gas-phase reaction ZrEtCl3 → ZrEtCl2 + Cl by PBE0-D3(BJ) (remark: not checked against measurements) => BDE at 298 K 486.8 kJ mol⁻¹, entropy change of the reaction at 298 K and 1 bar 128 J/(mol K)
gas-phase reaction W(NtBu)2(NMe2)2 → W(NtBu)2(NMe2) + NMe2 by PBE0-D3(BJ) (remark: not checked against measurements) => BDE at 298 K 344.0 kJ mol⁻¹, entropy change of the reaction at 298 K and 1 bar 198 J/(mol K)
gas-phase reaction BCl2(NEtMe) → BCl(NEtMe) + Cl by r2SCAN-D4//PBE0-D3(BJ) (remark: not checked against measurements) => BDE at 298 K 486.6 kJ mol⁻¹
the gas-phase reaction SiCl2(NMe2)2 → SiCl2(NMe2) + NMe2 by r2SCAN-D4//PBE0-D3(BJ) (remark: not checked against measurements) => BDE at 298 K 369.7 kJ mol⁻¹
the gas-phase reaction MoCl5(NH2) → MoCl5 + NH2 by CCSD(T)//PBE0-D3(BJ) (remark: not checked against measurements) => BDE at 298 K 156.1 kJ mol⁻¹
gas-phase reaction AsMeCl2 → AsCl2 + Me by r2SCAN-D4//PBE0-D3(BJ) => BDE at 298 K 241.9 kJ mol⁻¹
gas-phase reaction Pd(tfac)2 → Pd(tfac) + tfac, tfac: trifluoroacetylacetonato by PBE0-D3(BJ) (remark: not checked against measurements) => BDE at 298 K 335.3 kJ mol⁻¹, entropy change of the reaction at 298 K and 1 bar 237 J/(mol K)
gas-phase reaction LaCp2(OtBu) → LaCp2 + OtBu by ωB97M(2)//PBE0-D3(BJ) (remark: not checked against measurements) => BDE at 298 K 480.9 kJ mol⁻¹
gas-phase reaction Sn(dmae)2 → Sn(dmae) + dmae, dmae: 2-dimethylaminoethoxo by r2SCAN-D4//PBE0-D3(BJ) (remark: not checked against measurements) => BDE at 298 K 353.8 kJ mol⁻¹
gas-phase reaction WF2Cl4 → WF2Cl3 + Cl by CCSD(T)//PBE0-D3(BJ) => BDE at 298 K 225.9 kJ mol⁻¹
the gas-phase reaction SnCl(NMe2)3 → Sn(NMe2)3 + Cl by ωB97M(2)//PBE0-D3(BJ) => BDE at 298 K 376.1 kJ mol⁻¹
gas-phase reaction In(iPr-fmd)3 → In(iPr-fmd)2 + iPr-fmd, iPr-fmd: N,N'-diisopropylformamidinato by r2SCAN-D4//PBE0-D3(BJ) (remark: not checked against measurements) => BDE at 298 K 318.2 kJ mol⁻¹